Computed values

Crystal  Symmetry  Case  Method  Remark  Result
gas-phase reaction ZrCpCl3 → ZrCpCl2 + Cl  -  -  a collision-limit estimate on ωB97M-V//PBE0-D3(BJ) with Lindemann falloff  not checked against measurements  log10 of an upper bound on the rate constant in s⁻¹ (300 °C, in 100 Pa of N2) -25.2
gaseous GeMe3(SMe)⁺  -  doublet, cation of: (methanethiolato)trimethylgermane  ωB97X-D3(BJ)  -  Ge-C distance (center to ligand) 1.933 Å; Ge-S distance 2.376 Å; smallest C-Ge-C angle 116 degrees; largest C-Ge-C angle 117 degrees; smallest C-Ge-S angle 101 degrees; largest C-Ge-S angle 103 degrees
clean tungsten (110) surface  -  reaction Hf(NMe2)4 → Hf(NMe2)3* + NMe2* (Hf(NMe2)4 = tetrakis(dimethylamido)hafnium) at a full inhibitor layer of butanethiol (bound by BuSH → C4H9* + S* + ½ H2; 2.7 per nm²), less one molecule per cell,, 1.48 nm² of surface per supercell  r²SCAN+rVV10  not checked against measurements  transition-state energy (relative to the separated reactants) -0.64 eV; activation barrier (from the adsorbed state) 0.52 eV; shift of the transition-state energy by the inhibitor (inhibited less uninhibited surface, each at its best site) 2.94 eV; reaction energy (from the separated reactants to the adsorbed products) -1.50 eV
clean cobalt (0001) surface  -  reaction HfCl4 → HfCl3* + Cl* at a full inhibitor layer of ethanol (bound by EtOH → C2H5O* + ½ H2; 5.4 per nm²), less one molecule per cell,, 1.47 nm² of surface per supercell  rev-vdW-DF2//r²SCAN+rVV10  not checked against measurements; the inhibitors move aside, over an unknown barrier; the reference layer relaxed to a lower form; the top may be a constrained point on the way into the layer  transition-state energy (relative to the separated reactants) 0.19 eV; shift of the transition-state energy by the inhibitor (inhibited less uninhibited surface, each at its best site) 1.93 eV
180-degree domain wall lying in (100) in ferroelectric Pca21 ZrO₂  -  with the tetragonal pattern kept and the polar layers shifted by half a cell  DFT-PBEsol  not checked against measurements; the wall didn't survive in r2SCAN+rVV10  wall energy 365.3 mJ/m²; barrier for the whole wall to move one step (with oxygen staying in its cation tetrahedron) 6.9 mJ/m²
IGZO  R3m, #160  O-site N, ordered configuration, O site (3 Ga, 1 Zn neighbors), charge state q = 0, 1 unpaired e⁻, n_def = 1 × 10²⁰ cm⁻³  r²SCAN + T-matrix and Boltzmann transport  this method missed its lab check; leaves out scattering by the defect's spin or reorientation; the real, disordered material conducts heat much less well  lattice thermal conductivity at 300 K (perpendicular to c) 26.7 W/(m K); lattice thermal conductivity at 300 K (along c) 19.4 W/(m K)
the gas-phase dissociation Ge(NMe2) → Ge + NMe2  -  -  CCSD(T)//ωB97X-D3(BJ)  not checked against measurements; an atom's spin-orbit lowering may be too small  bond dissociation energy at 0 K 3.23 eV
Hf₀.₅Zr₀.₅O₂:Sc (Pca2₁, 6.25% cation-site substitution, 1.56% of O sites vacant for charge balance)  -  (001) layer under equibiaxial strain of -1%, one Hf₁₅Zr₁₅Sc₂O₆₃ special quasi-random cell, domain-wall-free switching with interchange of spacer and polar sublayers  r²SCAN+rVV10  not checked against measurements  switching barrier 55.7 meV per formula unit; energy of the reversed state relative to the start, with the dopants left in place 15.7 meV per formula unit; spontaneous polarization (half the charge switched along c) 52.8 μC/cm²
bare wurtzite ZnO(10-10)  -  recoil ejection of O from the surface, kick along the outward normal to the O atom, which has 3 O-Zn bonds to the surface and is outermost, 1.34 nm² cell at 0 K  r²SCAN molecular dynamics  not checked against measurements  outward kinetic energy left to the O once it has escaped (estimated after a recoil of 7.07 eV) 0.23 eV; outward kinetic energy left to the O once it has escaped (estimated after a recoil of 9.05 eV) 2.40 eV
gas-phase bond fission of OsF₆ yielding OsF₅ + F  -  -  PBE0-D3(BJ)//ωB97X-D3(BJ)  not checked against measurements  bond dissociation energy at 0 K 3.39 eV
monoclinic hafnium dioxide  P2₁/c, #14  Hf-site Ag, M_tot = 0 μ_B at q = -1, M_tot = 1 μ_B at q = -2  DFT-HSE06  such barriers missed their lab check, and real ones can be far lower  classical capture barrier from the configuration-coordinate curves (electron capture at charge -1) 1.28 eV; Marcus capture barrier (electron capture at charge -1) 1.20 eV
free pair of neutral scandium and barium atoms  -  lowest-energy electronic solution found, head-on encounter, energy as ECM  scalar-relativistic r²SCAN  not checked against measurements  distance of closest approach (at 1 eV) 2.212 Å; distance of closest approach (at 3 eV) 2.022 Å; distance of closest approach (at 10 eV) 1.755 Å; distance of closest approach (at 30 eV) 1.474 Å; distance of closest approach (at 100 eV) 1.149 Å; distance of closest approach (at 300 eV) 0.873 Å